Calculated properties

| compound | system | theory | remark | potential energy change ΔE_pot from the resting slab and far-off projectile [eV] |
|---|---|---|---|---|
| clean monoclinic HfO2(-111) surface | one impact of a neutral 25 eV Kr atom, incident along the normal, aimed at a point 0.1 Å from the highest Hf atom, on a line that passes 1.69 Å from O at the top and 0.10 Å from Hf 0.9 Å below the top, slab at 0 K, at the moment of the greatest force on the projectile | r²SCAN+rVV10 on r²SCAN geometries | not checked against measurements; one trajectory, not a mean | 17.93 |
| reconstructed adsorbate-free β-Si3N4(0001) | one impact of a neutral 15 eV Ar atom, incident along the normal, on a line that passes 1.78 Å from N 0.8 Å below the top and 0.46 Å from Si 1.9 Å below the top, slab at 0 K, at the moment of the greatest force on the projectile | DFT (r2SCAN) | not checked against measurements; one trajectory, not a mean | 9.31 |
| amorphous SiO2 with 1.4 free OH per nm² | one impact of a neutral 5 eV Cl atom, incident along the normal, aimed at a point 0.1 Å from the highest Si atom, on a line that passes 1.28 Å from O at the top and 1.96 Å from H 0.1 Å above the top, slab at 0 K, at the moment of the greatest force on the projectile | DFT (r2SCAN) | not checked against measurements; one trajectory, not a mean; a learned potential made the glass | 2.50 |
| initially bare Si(100), with buckled dimers (p(2×2)), after adding 13.5 Cl per nm² | one impact of a neutral 25 eV Ar atom, incident along the normal, on a line that passes 1.76 Å from Cl 2.7 Å below the top and 1.50 Å from Si 7.7 Å below the top, slab at 0 K, at the moment of the greatest force on the projectile | DFT (r2SCAN) | not checked against measurements; one trajectory, not a mean | 13.87 |